formula & functional & d(Si-I) to the leaving ligand in the reactant [Å] & total Mayer-Wiberg bond order to the leaving ligand & relaxed bond force constant k$_{relaxed}$ for the bond that dissociates [N/m] & net Bader charge on the leaving group in the reactant [e] & electronic dissociation energy to frozen fragments [kJ/mol] \\
\hline
gas-phase reaction SiH2I2 → SiH2I + I & PBE0-D3(BJ) & 2.431 & 1.00 & 188 & -0.59 & 329 \\